Relaxed structures from a DFT study of these cases:
- an In dangling bond (backed by two P and one O) with added F near the interface of HfO2 on In-terminated InP(001)
- an In dangling bond (backed by two P and one O) near the interface of HfO2 on In-terminated InP(001)

They can include metastable forms and reference structures, such as a clean host or a free molecule. Learned potentials proposed many of the starting structures, and made any amorphous part.

A periodic cell (FHHf40In48O91P40, charge +2), relaxed in r2SCAN:
221
Lattice="11.8136 0 0 0 11.8136 0 -0.8021 0.7051 27.9106" pbc="T T T"
In 9.126 5.688 0.145
In 5.492 9.311 0.191
O 10.357 0.812 0.265
O 1.666 1.514 0.298
In 0.059 8.781 0.357
In 0.051 3.499 0.559
In 3.005 0.141 1.257
P 7.227 4.496 1.43
P 4.243 7.608 1.599
P 10.472 1.715 1.671
P 1.652 4.978 1.696
P 10.173 7.465 1.657
P 7.217 10.533 1.742
P 4.582 1.941 1.885
P 1.276 10.343 1.987
In 8.612 3.047 3.024
In 5.788 6.057 2.984
In 2.851 3.324 3.233
In -0.089 6.074 3.223
In 8.708 8.969 3.16
In 11.683 0.166 3.35
In 5.886 0.257 3.329
In 2.871 8.895 3.346
P 10.162 4.502 4.537
P 7.207 7.493 4.583
P 1.406 1.707 4.655
P 4.369 4.724 4.683
P 4.333 10.52 4.679
P 10.14 10.468 4.675
P 7.335 1.696 4.77
P 1.309 7.524 4.781
In 11.636 3.1 6.131
In 8.693 6.002 6.076
In 5.77 8.979 6.149
In 2.814 0.178 6.166
In 5.759 3.175 6.163
In 2.819 6.071 6.221
In 11.629 9.035 6.198
In 8.732 11.937 6.221
P 4.261 1.692 7.615
P 1.269 4.597 7.61
P 10.126 7.511 7.584
P 1.291 10.536 7.638
P 7.228 10.452 7.64
P 10.201 1.613 7.661
P 7.216 4.618 7.66
P 4.258 7.577 7.676
In 5.717 11.967 9.042
In 2.73 3.135 9.098
In 8.674 3.082 9.103
In -0.216 6.07 9.103
In 2.717 9.027 9.137
In 8.68 8.955 9.138
In 5.701 6.069 9.161
In -0.188 11.945 9.199
P 4.213 10.55 10.529
P 7.176 1.588 10.553
P 1.255 1.701 10.612
P 4.121 4.646 10.62
P 10.119 4.583 10.56
P 7.187 7.522 10.638
P 1.204 7.564 10.616
P 10.169 10.387 10.66
In 5.61 3.062 11.935
In 5.65 9.054 11.994
In 8.623 11.872 12.033
In 2.74 12.013 12.007
In -0.183 3.229 12.101
In 8.633 5.969 12.097
In 2.588 6.1 12.176
In -0.268 8.88 12.285
P 10.055 1.668 13.418
P 7.035 4.492 13.448
P 4.152 7.691 13.518
P 1.341 10.53 13.503
P 7.089 10.466 13.547
P 4.215 1.632 13.56
P 1.005 4.774 13.735
P 10.01 7.32 13.731
In 2.861 3.409 14.694
In 11.373 11.83 14.71
In 8.345 2.845 14.845
In 5.628 6.092 14.793
In 8.39 8.843 14.997
In 5.8 12.068 15.027
In 2.98 9.349 15.061
O 10.148 10.183 15.195
O 3.976 5.062 15.604
In 10.963 5.989 15.769
O 9.491 4.292 15.916
O 7.064 7.17 15.906
O 7.2 1.477 15.953
O 4.465 10.63 16.011
H 2.134 8.928 16.505
O 2.444 3.065 16.751
O 11.327 7.932 16.756
O -0.287 11.834 16.794
O 0.848 5.623 17.137
Hf 10.609 9.852 17.081
O 8.549 9.051 17.184
Hf 3.017 5.076 17.38
O 4.984 1.165 17.657
O 6.916 3.64 17.686
Hf 8.845 4.103 17.794
O 2.903 7.085 17.821
O 6.745 11.248 17.836
O 9.05 2.062 17.937
Hf 7.136 7.44 17.886
Hf 4.761 10.872 17.946
O -0.049 2.788 18.038
O 10.18 5.772 17.974
Hf 7.035 1.529 18.163
Hf 3.292 2.017 18.227
Hf 0.899 7.545 18.217
O 4.293 3.863 18.345
O 5.406 6.332 18.347
O 5.773 8.841 18.341
O 0.526 9.552 18.336
Hf 10.848 1.073 18.393
O 9.672 11.116 18.386
O 2.842 11.788 18.439
Hf -0.027 4.54 18.824
O 7.769 5.634 18.929
Hf 8.008 10.218 19.118
O 1.945 4.831 19.209
Hf 5.903 4.555 19.405
Hf 4.156 7.636 19.372
O 8.423 8.027 19.462
O 3.86 9.763 19.51
O 9.823 4.12 19.629
Hf 1.772 10.434 19.672
O 0.368 11.908 19.668
O 6.255 2.605 19.85
O -0.297 6.881 19.916
O 2.054 8.162 19.94
O 7.663 12.292 19.92
Hf 9.424 6.348 20.001
O 3.017 2.46 20.16
O 4.041 5.621 20.497
O 10.332 1.528 20.604
O 9.406 10.233 20.707
O 0.198 4.114 20.841
O 6.723 9.94 20.813
O 4.97 12.056 20.789
Hf 2.226 4.289 21.157
O 4.819 7.971 21.323
O 0.406 9.849 21.331
Hf 10.874 11.516 21.292
Hf 6.705 1.4 21.449
Hf 4.8 10.126 21.406
Hf 10.172 3.33 21.515
O 6.418 5.03 21.452
O 2.733 11.086 21.564
O 9.228 5.258 21.738
Hf 0.858 7.696 21.656
Hf 3.313 1.246 21.755
O 8.187 2.78 22.114
O 1.812 2.654 22.271
Hf 4.931 6.158 22.282
Hf 8.175 10.031 22.265
O 4.935 2.175 22.423
O 1.67 5.952 22.36
O 8.201 8.089 22.584
O 0.474 12.216 22.708
O 2.325 8.697 22.835
O 6.956 11.712 22.93
O 3.711 4.566 23.026
O -0.473 7.767 23.027
O 9.77 11.218 22.992
Hf 7.744 4.65 23.12
Hf 1.38 10.437 23.191
O 11.066 3.348 23.431
O 4.759 10.174 23.394
O 6.455 6.125 23.803
O 3.032 1.27 23.89
Hf 0.731 2.018 23.922
O 6.275 3.381 24.093
O 3.972 6.817 24.068
Hf 4.29 3.028 24.227
O 9.022 5.909 24.314
Hf 2.114 5.724 24.397
O 8.093 9.888 24.397
Hf 8.028 7.757 24.537
O -0.104 9.953 24.51
O 1.949 3.632 24.706
Hf 3.67 8.826 24.713
O 8.703 3.391 24.77
O 5.984 8.498 24.781
O 2.459 10.547 24.85
Hf 6.265 10.719 24.786
O 0.081 5.843 24.873
O 10.835 0.964 24.994
Hf -0.227 7.927 25.034
Hf 9.893 10.81 24.982
O 5.452 0.856 25.131
Hf 7.299 2.07 25.217
Hf 10.296 4.59 25.167
O 1.885 7.659 25.182
O 9.73 8.503 25.554
Hf 5.436 6.533 25.651
O 8.2 12.121 25.672
Hf 3.442 12.123 25.762
O 1.393 1.234 25.885
O 4.881 4.63 25.897
O 4.585 10.343 26.002
O 3.692 2.411 26.362
O -0.318 3.297 26.376
O 7.265 6.84 26.37
O 4.094 7.748 26.559
Hf 1.874 3.3 26.712
O 2.225 5.264 26.653
F 6.925 10.291 26.839
Hf -0.463 1.151 26.862
O 10.565 11.073 26.973
O 6.857 2.344 27.124
O 9.772 5.201 27.103
O 0.306 8.166 27.124
In 2.138 7.192 27.545
In 5.185 3.521 27.715
O 3.298 11.651 27.734
In 7.714 12.231 27.78

A periodic cell (FHHf40In48O91P40, charge +2), relaxed in r2SCAN:
221
Lattice="11.8136 0 0 0 11.8136 0 -0.8021 0.7051 27.9106" pbc="T T T"
O 10.361 0.731 0.237
In 9.097 5.653 0.173
In 5.296 9.187 0.184
O 1.657 1.503 0.282
In 11.594 8.743 0.259
In 0.018 3.465 0.563
In 2.906 0.056 1.258
P 7.197 4.472 1.466
P 10.453 1.654 1.648
P 4.112 7.521 1.644
P 1.621 4.915 1.716
P 7.092 10.399 1.662
P 10.159 7.332 1.755
P 4.516 1.85 1.872
P 1.153 10.258 1.948
In 8.581 2.978 3.024
In 5.726 6.007 3.01
In 8.641 8.899 3.114
In 2.814 3.244 3.236
In 5.817 0.148 3.287
In 11.646 0.096 3.349
In 11.705 5.969 3.277
In 2.733 8.856 3.352
P 10.115 4.418 4.568
P 7.152 7.452 4.588
P 1.352 1.65 4.663
P 7.271 1.604 4.73
P 4.317 4.657 4.693
P 10.066 10.411 4.652
P 4.256 10.45 4.67
P 1.249 7.457 4.824
In 5.727 3.105 6.147
In 8.643 5.953 6.072
In 5.714 8.936 6.146
In 11.596 3.036 6.154
In 2.788 6.019 6.239
In 11.557 8.993 6.193
In 2.77 11.94 6.165
In 8.683 11.885 6.208
P 4.221 1.644 7.613
P 1.23 4.55 7.622
P 10.072 7.465 7.589
P 7.178 10.412 7.636
P 1.239 10.489 7.633
P 10.15 1.555 7.667
P 7.171 4.562 7.653
P 4.221 7.534 7.688
In 5.685 11.935 9.043
In 8.642 3.048 9.103
In 2.704 3.099 9.102
In -0.249 6.04 9.101
In 8.638 8.925 9.136
In 2.679 8.996 9.134
In 5.674 6.029 9.161
In -0.221 11.906 9.201
P 4.18 10.521 10.528
P 7.143 1.561 10.557
P 1.225 1.669 10.612
P 4.093 4.617 10.626
P 10.089 4.556 10.561
P 1.173 7.536 10.617
P 7.154 7.492 10.642
P 10.135 10.357 10.661
In 5.593 3.047 11.94
In 5.627 9.037 11.993
In 8.606 11.857 12.032
In 2.722 11.996 12.008
In -0.198 3.213 12.096
In 8.618 5.956 12.098
In 2.571 6.088 12.177
In -0.287 8.867 12.282
P 10.04 1.658 13.415
P 7.02 4.485 13.451
P 4.133 7.682 13.527
P 1.327 10.513 13.503
P 7.075 10.452 13.544
P 4.195 1.623 13.565
P 0.989 4.76 13.737
P 10 7.311 13.731
In 2.856 3.413 14.699
In 11.376 11.836 14.707
In 8.355 2.863 14.846
In 5.629 6.097 14.796
In 8.393 8.846 14.994
In 5.803 12.074 15.013
In 2.976 9.353 15.067
O 10.153 10.185 15.192
O 3.973 5.069 15.606
In 10.984 5.996 15.764
O 7.205 1.486 15.943
O 9.505 4.307 15.921
O 7.07 7.172 15.911
O 4.468 10.642 16.006
H 2.156 8.97 16.537
O 2.448 3.082 16.76
O -0.462 7.941 16.754
O -0.269 11.845 16.793
O 0.861 5.631 17.143
Hf 10.626 9.86 17.073
O 8.56 9.059 17.182
Hf 3.025 5.095 17.383
O 4.992 1.182 17.647
O 6.929 3.665 17.674
Hf 8.857 4.125 17.799
O 2.914 7.104 17.832
O 6.754 11.261 17.816
O 9.066 2.084 17.93
Hf 7.15 7.45 17.888
Hf 4.771 10.89 17.934
O 10.197 5.79 17.988
Hf 7.047 1.549 18.131
O -0.021 2.793 18.062
Hf 3.302 2.033 18.225
Hf 0.905 7.554 18.233
O 4.302 3.883 18.35
O 5.417 6.348 18.35
O 5.786 8.852 18.336
Hf 10.86 1.081 18.397
O 0.525 9.559 18.354
O 9.677 11.137 18.355
O 2.851 11.803 18.441
Hf -0.011 4.551 18.835
O 7.779 5.648 18.946
Hf 8.028 10.235 19.087
O 1.956 4.877 19.224
Hf 5.909 4.585 19.413
Hf 4.169 7.654 19.381
O 8.445 8.041 19.459
O 3.884 9.783 19.511
O 9.839 4.133 19.635
Hf 1.786 10.446 19.676
O 0.373 11.912 19.673
O 6.271 2.631 19.83
O -0.281 6.906 19.931
O 7.68 12.313 19.89
Hf 9.443 6.367 20.015
O 2.073 8.19 19.95
O 3.014 2.491 20.152
O 4.071 5.644 20.503
O 10.348 1.537 20.622
O 9.453 10.25 20.68
O 4.987 12.089 20.745
O 6.757 9.931 20.781
O 0.216 4.132 20.855
Hf 2.245 4.332 21.167
O 4.814 8.001 21.345
Hf 10.913 11.531 21.32
Hf 6.733 1.438 21.405
O 0.463 9.887 21.381
Hf 4.843 10.164 21.372
Hf 10.181 3.349 21.519
O 6.427 5.051 21.478
O 2.758 11.116 21.543
Hf 3.335 1.272 21.731
O 9.232 5.267 21.748
Hf 0.876 7.747 21.681
O 8.189 2.796 22.121
Hf 8.223 10.002 22.222
O 1.855 2.691 22.287
Hf 4.943 6.176 22.306
O 4.958 2.193 22.411
O 1.72 5.996 22.37
O 8.225 8.075 22.571
O 0.48 12.255 22.732
O 6.946 11.674 22.816
O 2.325 8.732 22.911
O 3.753 4.585 23.039
O -0.496 7.732 23
O 9.766 11.22 22.993
Hf 7.753 4.669 23.143
Hf 1.496 10.532 23.239
O 11.077 3.393 23.428
O 4.705 10.248 23.367
O 6.465 6.158 23.84
O 3.018 1.204 23.862
Hf 0.742 2.07 23.915
O 6.284 3.429 24.141
O 3.991 6.835 24.115
Hf 4.316 2.996 24.223
O 9.022 5.931 24.33
Hf 2.136 5.736 24.42
O 8.083 9.908 24.377
O -0.073 9.977 24.409
Hf 8.036 7.782 24.532
Hf 6.278 10.823 24.613
O 2.007 3.645 24.711
O 5.981 8.568 24.744
Hf 3.732 8.843 24.724
O 8.716 3.404 24.786
O 0.104 5.868 24.864
O 5.438 0.999 24.998
O 10.728 1.025 24.986
Hf -0.186 7.966 24.997
O 2.529 10.515 24.969
Hf 9.917 10.815 24.979
Hf 10.311 4.617 25.173
O 1.921 7.667 25.25
Hf 7.293 2.122 25.299
O 9.764 8.549 25.486
Hf 5.45 6.562 25.692
O 7.972 12.025 25.685
O 1.389 1.272 25.833
Hf 3.49 12.154 25.784
O 4.918 4.681 25.997
O 4.849 10.511 26.073
O 3.703 2.409 26.368
O -0.268 3.352 26.353
O 7.274 6.931 26.395
O 4.154 7.886 26.597
Hf 1.879 3.315 26.726
O 2.238 5.281 26.661
Hf -0.441 1.155 26.827
O 10.919 11.048 26.818
O 9.74 5.174 27.108
O 0.183 8.128 27.113
O 6.856 2.345 27.194
In 2.023 7.2 27.552
F 8.633 10.22 27.602
O 3.19 11.58 27.703
In 5.175 3.516 27.778
In 7.734 12.139 27.844

A periodic cell (FHHf40In48O91P40, charge +2), relaxed in r2SCAN:
221
Lattice="11.8136 0 0 0 11.8136 0 -0.8021 0.7051 27.9106" pbc="T T T"
In 5.211 9.08 0.143
In 8.467 11.395 0.09
In 9.118 5.655 0.17
O 1.79 1.574 0.252
O 10.871 1.587 0.259
In 11.554 8.783 0.276
In 0.077 3.466 0.381
In 2.948 0.052 1.245
P 7.262 4.442 1.5
P 9.973 1.054 1.562
P 4.052 7.418 1.667
P 6.928 10.227 1.663
P 1.516 4.803 1.792
P 10.157 7.315 1.772
P 4.558 1.825 1.899
P 1.202 10.233 1.925
In 8.662 2.9 3.023
In 5.703 5.919 3.02
In 8.552 8.816 3.109
In 2.771 3.123 3.254
In 11.635 5.929 3.325
In 11.548 11.757 3.305
In 5.8 11.868 3.296
In 2.713 8.8 3.36
P 1.25 1.541 4.617
P 10.071 4.383 4.617
P 7.093 7.376 4.613
P 7.283 1.533 4.704
P 4.271 4.572 4.688
P 10 10.298 4.669
P 4.214 10.397 4.693
P 1.225 7.406 4.835
In 5.715 3.03 6.125
In 11.572 2.974 6.15
In 8.591 5.901 6.104
In 2.768 5.961 6.239
In 5.677 8.888 6.161
In 11.521 8.921 6.212
In 8.664 11.826 6.217
In 2.699 11.882 6.152
P 4.181 1.586 7.586
P 1.207 4.492 7.617
P 10.036 7.406 7.611
P 1.197 10.432 7.643
P 7.151 10.362 7.644
P 10.126 1.503 7.675
P 7.125 4.494 7.664
P 4.191 7.479 7.697
In 5.652 11.895 9.032
In 8.619 3 9.108
In 2.693 3.054 9.095
In 11.546 5.984 9.103
In 8.616 8.885 9.148
In 2.654 8.95 9.137
In 5.648 5.981 9.17
In -0.243 11.864 9.21
P 4.157 10.482 10.526
P 7.111 1.519 10.555
P 1.212 1.632 10.612
P 10.067 4.511 10.566
P 4.067 4.575 10.634
P 1.15 7.491 10.619
P 7.131 7.45 10.648
P 10.112 10.321 10.669
In 5.579 3.017 11.946
In 5.61 9.007 11.993
In 8.584 11.829 12.03
In 2.712 11.966 12.009
In -0.207 3.182 12.095
In 8.609 5.927 12.101
In 2.555 6.058 12.184
In -0.298 8.837 12.281
P 10.023 1.634 13.407
P 7.007 4.461 13.452
P 4.118 7.659 13.532
P 7.056 10.429 13.544
P 1.317 10.484 13.503
P 4.177 1.6 13.572
P 0.972 4.732 13.742
P 9.989 7.292 13.732
In 2.849 3.401 14.705
In 11.37 11.821 14.694
In 8.355 2.852 14.846
In 5.633 6.088 14.795
In 8.39 8.837 14.991
In 5.802 12.065 15.011
In 2.973 9.341 15.072
O 10.144 10.178 15.19
O 3.971 5.062 15.6
In 10.99 5.996 15.763
O 7.204 1.476 15.943
O 9.507 4.302 15.911
O 7.066 7.173 15.91
O 4.466 10.633 16.011
H 2.148 8.977 16.544
O 2.45 3.091 16.77
O -0.455 7.95 16.752
O -0.274 11.847 16.782
O 0.873 5.644 17.139
Hf 10.623 9.862 17.071
O 8.561 9.06 17.182
Hf 3.038 5.108 17.381
O 4.998 1.188 17.646
O 6.937 3.673 17.666
Hf 8.865 4.131 17.789
O 2.921 7.117 17.832
O 6.757 11.265 17.826
O 9.071 2.09 17.924
Hf 7.157 7.463 17.887
Hf 4.773 10.898 17.935
O 10.208 5.795 17.972
Hf 7.052 1.555 18.13
O -0.025 2.804 18.052
Hf 3.311 2.045 18.228
Hf 0.913 7.571 18.229
O 4.314 3.894 18.347
O 5.421 6.357 18.339
Hf 10.864 1.086 18.384
O 5.794 8.861 18.352
O 0.525 9.574 18.358
O 9.679 11.141 18.355
O 2.854 11.818 18.444
Hf 0.001 4.56 18.825
O 7.788 5.661 18.934
Hf 8.033 10.247 19.101
O 1.968 4.885 19.217
Hf 5.921 4.596 19.406
Hf 4.177 7.663 19.378
O 8.452 8.055 19.467
O 3.884 9.797 19.51
O 9.848 4.151 19.627
Hf 1.788 10.464 19.677
O 0.376 11.932 19.671
O 6.284 2.645 19.826
O 7.691 0.513 19.889
O -0.276 6.921 19.929
Hf 9.452 6.378 20.006
O 2.074 8.207 19.953
O 3.029 2.506 20.154
O 4.081 5.671 20.495
O 10.35 1.561 20.615
O 9.465 10.283 20.693
O 0.23 4.146 20.845
O 6.773 9.957 20.803
O 5.003 12.104 20.755
Hf 2.262 4.355 21.162
O 4.824 8.022 21.34
Hf 10.921 11.569 21.327
Hf 6.752 1.456 21.408
O 0.465 9.915 21.385
Hf 4.85 10.173 21.368
Hf 10.189 3.374 21.506
O 6.44 5.071 21.473
O 2.768 11.133 21.551
Hf 3.358 1.287 21.731
O 9.243 5.29 21.743
Hf 0.878 7.769 21.679
O 8.199 2.823 22.112
Hf 8.244 10.042 22.242
O 1.882 2.719 22.287
Hf 4.964 6.2 22.303
O 4.986 2.226 22.4
O 1.718 6.018 22.369
O 8.237 8.115 22.59
O 0.504 12.294 22.735
O 6.985 11.718 22.84
O 2.329 8.751 22.911
O 3.784 4.621 23.013
O -0.486 7.806 23.011
O 9.791 11.262 23.013
Hf 7.756 4.682 23.147
Hf 1.48 10.548 23.237
O 11.106 3.432 23.405
O 4.746 10.259 23.36
O 6.471 6.175 23.844
O 3.066 1.24 23.857
Hf 0.776 2.114 23.916
O 4.001 6.872 24.118
Hf 4.338 3.024 24.2
O 6.303 3.453 24.177
O 9.035 5.956 24.313
Hf 2.148 5.785 24.415
O 8.113 9.952 24.397
Hf 8.057 7.818 24.547
O -0.06 10.041 24.484
Hf 6.301 10.845 24.629
O 2.1 3.687 24.688
Hf 3.75 8.883 24.715
O 8.74 3.413 24.77
O 0.121 5.92 24.846
O 6.017 8.591 24.753
O 2.551 10.553 24.934
O 5.486 0.995 24.998
O 10.778 1.078 24.983
Hf -0.184 8.015 25.011
Hf 9.919 10.896 25.015
Hf 10.336 4.636 25.108
Hf 7.322 2.121 25.33
O 1.93 7.715 25.274
O 9.77 8.585 25.517
Hf 5.467 6.595 25.695
O 1.446 1.3 25.817
O 8.016 12.042 25.79
Hf 3.525 12.169 25.776
O 4.909 4.739 26.047
O 4.845 10.513 26.052
O -0.136 3.413 26.238
O 3.777 2.417 26.357
O 7.292 6.939 26.399
O 4.176 7.94 26.605
Hf 1.986 3.353 26.701
O 2.224 5.33 26.667
Hf -0.362 1.249 26.82
O 10.801 11.197 26.924
O 9.742 5.172 27.054
O 0.151 8.162 27.13
O 6.862 2.365 27.2
In 1.977 7.22 27.557
F 8.584 10.18 27.702
O 3.167 11.541 27.67
In 5.221 3.543 27.802

A periodic cell (FHHf40In48O91P40), relaxed in r2SCAN:
221
Lattice="11.8136 0 0 0 11.8136 0 -0.8021 0.7051 27.9106" pbc="T T T"
In 9.172 5.626 0.132
O 1.301 1.641 0.285
In 0.026 8.846 0.287
In 5.405 9.364 0.261
In 8.837 0.668 0.672
In 11.684 3.309 0.781
F 10.951 11.577 0.793
In 2.764 0.166 1.144
P 7.181 4.575 1.48
P 10.127 7.514 1.614
P 4.152 7.615 1.601
P 7.274 10.641 1.581
P 1.49 4.97 1.709
P 4.363 1.947 1.839
P 1.234 10.299 2.065
P 10.134 2.033 2.281
In 5.74 6.14 2.984
In 8.632 9.049 3.096
In 5.821 0.27 3.198
In 11.655 6.181 3.23
In 11.576 0.186 3.318
In 2.752 3.394 3.262
In 8.445 3.445 3.426
In 2.871 8.937 3.382
P 7.143 7.599 4.595
P 1.317 1.751 4.667
P 4.307 4.787 4.691
P 10.051 10.503 4.688
P 4.299 10.608 4.691
P 7.144 1.744 4.797
P 10.111 4.806 4.782
P 1.264 7.597 4.812
In 11.574 3.179 6.145
In 8.643 0.206 6.194
In 2.758 0.262 6.162
In 5.64 3.235 6.216
In 2.765 6.131 6.236
In 8.6 6.23 6.23
In 5.718 9.072 6.162
In 11.575 9.115 6.207
P 1.225 4.659 7.643
P 4.177 1.749 7.676
P 10.128 1.676 7.658
P 7.136 4.693 7.691
P 4.211 7.645 7.69
P 10.097 7.663 7.699
P 7.182 10.53 7.668
P 1.249 10.608 7.654
In 2.667 3.205 9.145
In 8.619 3.154 9.11
In -0.251 6.139 9.132
In 5.672 12.033 9.065
In 5.638 6.139 9.196
In 2.673 9.092 9.152
In 8.631 9.081 9.212
In -0.242 12.018 9.199
P 7.14 1.647 10.575
P 1.207 1.753 10.641
P 10.084 4.637 10.573
P 1.179 7.623 10.647
P 4.185 10.6 10.551
P 4.075 4.704 10.662
P 7.147 7.588 10.663
P 10.146 10.479 10.714
In 5.572 3.111 11.959
In 5.624 9.114 12.032
In 2.717 12.069 12.023
In -0.219 3.288 12.124
In 8.607 6.034 12.109
In 8.585 11.942 12.077
In 2.555 6.158 12.218
In -0.294 8.938 12.318
P 10.043 1.72 13.442
P 7.015 4.54 13.445
P 4.135 7.734 13.544
P 1.343 10.573 13.514
P 4.194 1.672 13.587
P 7.066 10.519 13.585
P 10.012 7.349 13.741
P 0.984 4.81 13.771
In 2.845 3.447 14.739
In 11.384 11.887 14.717
In 8.328 2.906 14.848
In 5.617 6.13 14.806
In 8.411 8.889 14.998
In 2.972 9.39 15.092
In 5.768 12.112 15.092
O 10.196 10.204 15.171
O 3.983 5.083 15.621
In 10.988 6.01 15.801
O 7.226 1.506 15.934
O 9.49 4.327 15.902
O 7.097 7.169 15.885
O 4.463 10.637 16.03
H 2.121 8.924 16.509
O -0.426 7.939 16.743
O 2.484 3.073 16.787
O -0.194 11.833 16.781
O 0.911 5.637 17.15
Hf 10.698 9.871 17.057
O 8.604 9.055 17.152
Hf 3.081 5.102 17.441
O 5.03 1.166 17.598
O 6.96 3.631 17.693
Hf 8.891 4.099 17.798
O 6.792 11.249 17.769
O 9.085 2.058 17.921
O 10.221 5.769 17.948
O 2.955 7.107 17.855
Hf 7.162 7.402 17.872
O -0.049 2.816 17.989
Hf 4.81 10.865 17.972
Hf 7.078 1.527 18.143
Hf 3.353 2.011 18.24
Hf 0.939 7.542 18.247
O 5.796 8.813 18.257
O 0.568 9.541 18.345
O 9.722 11.142 18.311
Hf 10.902 1.082 18.401
O 4.348 3.851 18.359
O 5.44 6.313 18.355
O 2.899 11.778 18.425
Hf 0.027 4.548 18.827
O 7.807 5.604 18.954
Hf 8.076 10.183 19.012
O 1.998 4.837 19.232
Hf 5.942 4.56 19.441
Hf 4.214 7.659 19.42
O 8.471 7.982 19.393
O 3.95 9.767 19.538
O 9.884 4.135 19.613
O 0.427 11.892 19.634
Hf 1.84 10.426 19.686
O 6.258 2.578 19.836
O -0.249 6.853 19.902
O 7.686 12.263 19.89
Hf 9.471 6.332 20.034
O 2.112 8.173 19.957
O 3.031 2.463 20.161
O 10.364 1.478 20.523
O 4.112 5.628 20.49
O 6.768 9.806 20.612
O 9.476 10.121 20.59
O 4.953 12.089 20.643
O 0.252 4.054 20.822
Hf 2.257 4.264 21.194
O 0.503 9.871 21.35
Hf 10.922 11.452 21.265
Hf 6.706 1.376 21.39
O 4.827 7.993 21.382
Hf 4.943 10.212 21.437
Hf 10.191 3.266 21.484
O 6.433 4.964 21.475
O 2.784 11.069 21.512
O 9.247 5.188 21.73
Hf 0.945 7.77 21.719
Hf 3.298 1.235 21.763
O 8.186 2.704 22.047
Hf 8.187 9.868 22.1
O 1.886 2.63 22.328
Hf 4.957 6.12 22.312
O 1.774 5.96 22.367
O 4.933 2.051 22.522
O 8.222 7.936 22.456
O 6.67 11.369 22.598
O 0.383 12.224 22.661
O 9.626 11.209 22.829
O -0.506 7.664 22.945
O 3.83 4.499 23.044
O 2.268 8.737 22.981
Hf 7.797 4.579 23.149
O 11.112 3.333 23.301
Hf 1.586 10.648 23.293
O 4.558 10.187 23.42
O 2.694 0.757 23.8
O 6.487 6.068 23.821
Hf 0.665 1.991 23.986
O 3.994 6.775 24.097
O 8.026 9.789 24.23
O 6.433 3.293 24.263
O 9.047 5.881 24.294
O -0.097 9.95 24.289
Hf 4.498 2.969 24.371
Hf 2.172 5.63 24.405
Hf 8.034 7.694 24.446
O 8.833 3.387 24.608
Hf 6.233 10.811 24.604
O 2.078 3.547 24.685
O 10.792 0.842 24.843
O 0.128 5.827 24.81
O 5.96 8.471 24.751
Hf 3.684 8.777 24.765
Hf 9.859 10.759 24.809
Hf -0.165 7.967 24.921
O 5.255 0.91 24.971
O 2.42 10.343 25.15
Hf 10.367 4.577 25.158
O 1.925 7.548 25.249
O 7.89 11.946 25.293
O 9.753 8.471 25.383
Hf 7.607 2.079 25.519
Hf 5.467 6.537 25.674
Hf 3.389 12.069 25.791
O -0.174 3.142 25.922
O 4.87 4.631 25.907
O 1.366 1.151 26.007
O 4.81 10.409 26.091
O 3.657 2.37 26.358
O 7.321 6.846 26.361
O 4.128 7.722 26.613
Hf 1.782 3.218 26.678
O 2.181 5.178 26.708
O 10.603 10.934 26.716
Hf -0.758 1.136 26.803
O 9.207 1.96 26.876
O 9.833 5.058 27.133
O 0.245 8.171 27.072
O 6.654 2.408 27.264
In 2.057 7.157 27.493
In 5.025 3.577 27.777
O 3.229 11.64 27.784
